* Ti₂ZnO (P6₃/mmc): r²SCAN+rVV10 density 5.77 g/cm³, energy above competing phases 146 meV/atom, cohesive energy 5.05 eV/atom, states at Fermi level 0.38 per eV per atom
* NiCuBe2 (Fm-3m), (100) surface, no spin: DFT-r2SCAN surface energy 2.3 J/m²